Simulation summary

1. InGaNAs (P3m1), neutral N vacancy, 36-atom cell: DFT (PBEsol) mean outward displacement of first-shell atoms from the defect site -0.210 Å, maximum displacement of a host atom from its unrelaxed position 2.113 Å
2. η2-AlCu(100) surface, 10.9 Å thick film: DFT (r2SCAN) electron work function 4.1 eV
3. hexagonal Cr2SbTe(11-20) surface (P-6m2), 4.0 Å thick film: DFT (PBEsol) DOS within ~0.2 eV of E_F 0.591 states/eV per atom, spin polarization P close to the Fermi level 10.85 %, largest single-site spin moment (m_max) 3.134 μ_B
4. trigonal Al2FeCo3 (P-3m1): MACE-MPA-0 (machine-learned potential) atomic volume 12 Å³ per atom